Calculated properties

r2SCAN meta-GGA run on TiIr2Al8 [Immm], 193Ir Mössbauer spectrum finished: Ir Mössbauer ΔEQ = -2.96 mm/s, electric field gradient (EFG) Vzz at iridium nuclei = -19.0 ×10²¹ V/m², Ir quadrupolar asymmetry parameter ηQ = 0.26
r2SCAN meta-GGA run on Au2Zn3Al [Cmcm], 197Au Mössbauer spectrum finished: Au Mössbauer ΔEQ = 0.55 mm/s, electric field gradient (EFG) Vzz at gold nuclei = 4.62 ×10²¹ V/m², Au quadrupolar asymmetry parameter ηQ = 0.86
r2SCAN meta-GGA run on Sr3Pd2Au2Ge4 [Immm], 197Au Mössbauer effect finished: Au Mössbauer ΔEQ = 0.27 mm/s, electric field gradient (EFG) Vzz at gold nuclei = 2.26 ×10²¹ V/m², Au quadrupolar asymmetry parameter ηQ = 0.91
r²SCAN+rVV10 run on IrPdSb6 [C2/m], 193Ir Mössbauer effect finished: Ir Mössbauer ΔEQ = -0.55 mm/s, electric field gradient (EFG) Vzz at iridium nuclei = -3.12 ×10²¹ V/m², Ir quadrupolar asymmetry parameter ηQ = 0.96
r2SCAN meta-GGA run on Rb2AuGaH6 [Cm], 197Au Mössbauer effect finished: Au Mössbauer ΔEQ = -10.69 mm/s, electric field gradient (EFG) Vzz at gold nuclei = -101 ×10²¹ V/m², Au quadrupolar asymmetry parameter ηQ = 0.02
r2SCAN meta-GGA run on Ir2AuB2 [I4/mmm], 193Ir Mössbauer effect finished: Ir Mössbauer ΔEQ = 1.47 mm/s, electric field gradient (EFG) Vzz at iridium nuclei = 9.55 ×10²¹ V/m², Ir quadrupolar asymmetry parameter ηQ = 0.00
r2SCAN meta-GGA run on CuAgAu2 [I4/mmm], 197Au Mössbauer effect finished: Au Mössbauer ΔEQ = 0.70 mm/s, electric field gradient (EFG) Vzz at gold nuclei = 6.61 ×10²¹ V/m², Au quadrupolar asymmetry parameter ηQ = 0.00
r²SCAN+rVV10 run on PtAuBi6 [R-3], 197Au Mössbauer effect finished: Au Mössbauer ΔEQ = 1.24 mm/s, electric field gradient (EFG) Vzz at gold nuclei = 11.7 ×10²¹ V/m², Au quadrupolar asymmetry parameter ηQ = 0.00
r2SCAN meta-GGA run on NiIrSn2 [Pnnm], 193Ir Mössbauer effect finished: Ir Mössbauer ΔEQ = -3.81 mm/s, electric field gradient (EFG) Vzz at iridium nuclei = -23.2 ×10²¹ V/m², Ir quadrupolar asymmetry parameter ηQ = 0.62
r2SCAN meta-GGA run on La2AgIrO6 [R-3], 193Ir Mössbauer effect finished: Ir Mössbauer ΔEQ = -4.53 mm/s, electric field gradient (EFG) Vzz at iridium nuclei = -29.4 ×10²¹ V/m², Ir quadrupolar asymmetry parameter ηQ = 0.08
r2SCAN meta-GGA run on Mg4AuIn3 [P4/mmm], 197Au Mössbauer effect finished: Au Mössbauer ΔEQ = 0.89 mm/s, electric field gradient (EFG) Vzz at gold nuclei = 8.36 ×10²¹ V/m², Au quadrupolar asymmetry parameter ηQ = 0.00
r2SCAN meta-GGA run on Tc3Ir [P63/mmc], 193Ir Mössbauer effect finished: Ir Mössbauer ΔEQ = -0.90 mm/s, electric field gradient (EFG) Vzz at iridium nuclei = -5.83 ×10²¹ V/m², Ir quadrupolar asymmetry parameter ηQ = 0.00
r2SCAN meta-GGA run on La2Co3IrSi4 [P-4m2], 193Ir Mössbauer spectrum finished: Ir Mössbauer ΔEQ = -0.73 mm/s, electric field gradient (EFG) Vzz at iridium nuclei = -4.15 ×10²¹ V/m², Ir quadrupolar asymmetry parameter ηQ = 0.94
r2SCAN meta-GGA run on Co3Ir [Imm2], 193Ir Mössbauer spectrum finished: Ir Mössbauer ΔEQ = -0.77 mm/s, electric field gradient (EFG) Vzz at iridium nuclei = -4.88 ×10²¹ V/m², Ir quadrupolar asymmetry parameter ηQ = 0.43
r2SCAN meta-GGA run on Zr3NiIrCuAl3 [P-6], 193Ir Mössbauer spectrum finished: Ir Mössbauer ΔEQ = 7.50 mm/s, electric field gradient (EFG) Vzz at iridium nuclei = 48.7 ×10²¹ V/m², Ir quadrupolar asymmetry parameter ηQ = 0.00
r2SCAN meta-GGA run on ScCoIr [Imma], 193Ir Mössbauer effect finished: Ir Mössbauer ΔEQ = -4.78 mm/s, electric field gradient (EFG) Vzz at iridium nuclei = -30.8 ×10²¹ V/m², Ir quadrupolar asymmetry parameter ηQ = 0.20